Computed values

Within GGA-PBEsol, orthorhombic KRbAsOF5 (Imm2) is found to have an ε(0) of 6.

Within GGA-PBEsol, tetragonal Mg4SSe2Te (P-4m2) (ε_[110] = +1.6%, uniaxial) is found to have an ε(0) of 8.

Sr2TaNbF14 (Pm) was studied in r²SCAN, where its ε(0) equals 9.

Within r²SCAN, hexagonal molybdenum dinitride (P6422) (remark: doubtful) is found to have an ε(0) of 57.

Within GGA-PBEsol, cubic Zn2SiS4 (Fd-3m) (remark: doubtful) is found to have an ε(0) of 19.

Within r²SCAN, orthorhombic ordered Mg0.5Zn0.5S (Pmc21) is found to have an ε(0) of 7.

Within GGA-PBEsol, rhombohedral Tl2PbGeBr6 (R3) is found to have an ε(0) of 48.

Within r²SCAN+D3(BJ), orthorhombic calcium metagermanate perovskite ((100) biaxial strain, ε = -2.25%) is found to have an ε(0) of 15. In the lab, CaGeO3 (perovskite, Pnma) shows a static permittivity of 25 (approximate, decompressed high-pressure phase, infrared reflectivity).

wolframite-type ScTaO4 (P2/c) (-1% uniaxial strain along [100]) was studied in GGA-PBEsol, where its ε(0) equals 24.

Sc2GaCu3O6 (C2/m) was studied in GGA-PBEsol (remark: doubtful: it relaxed to a cell whose proportions differ from the given one's by over 8%), where its ε(0) equals 13.

Within r²SCAN+D4, tetragonal AgAlSiTe4 (I-4) is found to have an ε(0) of 10.

InSe (Pnnm) was studied in r²SCAN+D4, where its ε(0) equals 17. Experiment gives InSe (phase not stated) a static permittivity of 10.6.

Within r²SCAN, monoclinic CuAg2C3N3Se3 (Cm) is found to have an ε(0) of 6.

hexagonal ordered Na0.5Li0.5O (P-6m2) was studied in r²SCAN (remark: doubtful: two programs disagree under PBEsol), where its ε(0) equals 24.

La2Tl2SSe3 (P3m1) (on the lattice of Y2Tl2SSe3) was studied in r²SCAN, where its ε(0) equals 18.

monoclinic MgLa2TiO6 (C2/m) (ε_[001] = +1.2%, uniaxial) was studied in r²SCAN, where its ε(0) equals 36. Measurements on unstrained La(Mg0.5Ti0.5)O3 (alloy, P21/c) find a static permittivity of 27 (ceramic, microwave frequency, sol-gel prepared).